With r²SCANh, we obtain for MgHgS2 (space group Cm) (+2% biaxial strain in the (001) plane, other dimensions held) a computed smallest direct gap of 1.938 eV.
Calculations on scheelite-type ZrGeO4 (applied [100]–[001] shear of +4.5%) with HSE06 yield a computed smallest direct gap of 5.935 eV, a hole mass (harmonic mean over directions) of 1.245 m_e, an energy relative to the unstrained cell of 5.381 meV/atom and a shear stress of 3.664 GPa.
Calculations on Cs2SrCdSb2 (cesium strontium cadmium antimonide) (space group P-4m2, no. 115) with LDA (VWN) yield a computed smallest direct gap of 0.548 eV.
Calculations on ScSbSeTe2 (space group R3m, no. 160) with HSE06+D3(BJ) yield a computed smallest direct gap of 0.892 eV.
Calculations on BiSbTe (space group Pnma, no. 62) with HSE06 yield a computed smallest direct gap of 0.418 eV.
With HSE06, we obtain for RbTeO4F (space group P-1) a computed smallest direct gap of 4.473 eV.
With r2SCAN, we obtain for C5H5BrClN (space group Pca21, no. 29) (at 2 GPa) a computed smallest direct gap of 3.019 eV.
Calculations on Ga4As3Sb (space group P-4m2, no. 115) (in the In4As3Sb lattice) with Hartree-Fock yield a computed smallest direct gap of 4.790 eV. Measurements on GaAs0.75Sb0.25 (alloy, F-43m) find a band gap of 1.08 eV (film, 300 K, photoemission).
With SG4, we obtain for Ba2InGaO5 (barium indium gallium oxide) (space group Cm, no. 8) (-0.5% (001) biaxial strain) a computed smallest direct gap of 2.211 eV.
With HSE06, we obtain for Rb2PbCl4 (rubidium lead chloride) (space group C2/m, no. 12) a computed smallest direct gap of 4.476 eV.
Calculations on Te2SeSO8 (space group Cm, no. 8) (under uniaxial strain of +1% in the [010] direction, other dimensions fixed) with MN15 yield a computed smallest direct gap of 6.135 eV.
With CAM-B3LYP, we obtain for Cu6PbWS8 (copper lead tungsten sulfide) (space group F-43m, no. 216) a computed smallest direct gap of 3.070 eV.